W_Sc defect in the topmost plane of the Sc-terminated (010) surface of ScSi, axes c < a < b; r2SCAN+rVV10 on rescaled rev-vdW-DF2 geometries (remark: the same calculation in rev-vdW-DF2 missed its lab check on pure metals; reference state: run without spin, though it may be magnetic); segregation energy ΔE_seg referenced to a like site 4.8 Å beneath the surface (negative values favour this site) 0.49 eV
Au (space group Fm-3m, no. 225), Ru replacing Au at the peak of the γ-surface path for a 1/6[11-2] displacement on (111); r2SCAN (remark: not checked against measurements); segregation energy at the site closest to the fault plane (negative = bound) 0.107 eV; ΔE_seg (most favorable site near the fault, negative = segregation favored) 0.010 eV; change in fault energy per 1% of sites, estimated for a dilute random solid solution 5.3 mJ/m²